{"formula": "In4ScSr3", "sg": "P4/mmm", "xc": "r²SCAN", "width of hyperbolic range [eV]": 0.00, "mean interband ε2 from 800 to 2500 nm": 28}